Computed values

the reaction Ta((CH3)3CN)(HN(CH3)2)(N(CH3)2)(NH)* → Ta((CH3)3CN)(N(CH3)2)(NH)* + HN(CH3)2* on N-terminated ε-TaN(10-11) was studied in rev-vdW-DF2 (remark: this method missed its lab check; only an estimate, as no saddle converged), where its barrier height from the adsorbed reactant to the transition state equals 0.64 eV. Within optB88-vdW//rev-vdW-DF2, cyclo[CH2CH2CHCHCHCHCHCH]* + * → cyclo[CH2CHCHCHCHCHCHCH]* + H* on Al/Cu-terminated CuAl(001) of the η2 phase, Miller indices referred to axes with b < c < a (remark: the same calculation in rev-vdW-DF2 missed its lab check) is found to have a barrier height from the adsorbed reactant to the transition state of 1.29 eV and a TS energy vs. gas-phase reactant of -1.50 eV.